First-principles data

CdCu2GeS2Te2 (Fmm2, #42)
functional: PBEsol
formation energy: -0.24 eV/atom